Calculated properties

L10 PdPt by PBEsol -> basal-plane ρλ 3.953 10⁻¹⁶ Ω m², ρ × λ parallel to the c axis 4.232 10⁻¹⁶ Ω m²